Calculated properties

formula; space group; system; method; remark; result
rhombohedral Hf₂S₆V; R3̄; 1 GPa; AM05+SOC; doubtful; D(E) averaged from about 0.2 eV below to about 0.2 eV above EF 0.501 states/eV per atom
Zr4GeCdC2; P-6m2; -; PBEsol; -; formation energy from the elements -0.75 eV atom⁻¹
tetragonal CrNi₆Sb; P4/mmm; -0.8% [110] uniaxial strain; PBEsol; -; "unit-cell parameter a 3.587 angstrom; c-axis lattice parameter 7.173 angstrom; crystal density 9.463 g/cc; avg. NN distance rNN 2.476 angstrom; minimum first-shell distance around Sb 2.525 angstrom; longest Sb–X distance (X = first-shell neighbor) 2.616 angstrom"
tetragonal MgMnSe₂; P4/mmm; 5 GPa; r2SCAN; not the ground state; average volume per atom 19.2 Å^3/atom